First-principles data

spinel CdAl2O4, +1.6% uniaxial deformation along [001] | GLLB-SC | theoretical smallest direct gap: 5.019 eV